Calculated properties

CsPbI$_{2}$Br in Pmmm, started as Pmmm by MACE-MPA-0 (machine-learned potential) => ΔH$_{f}$ -1.23 eV atom⁻¹
Ce$_{2}$BaSnO$_{6}$ in R3 by DFT-PBEsol => ΔH$_{f}$ -2.80 eV atom⁻¹
Pb$_{4}$C$_{3}$Ge in P-4m2 by revPBE (remark: doubtful: it includes the strain energy of another functional's geometry) => ΔH$_{f}$ 1.22 eV atom⁻¹
ordered Sn$_{0.5}$Ge$_{0.5}$Bi$_{2}$Te$_{4}$ in C2/m by rev-vdW-DF2 => ΔH$_{f}$ -0.22 eV atom⁻¹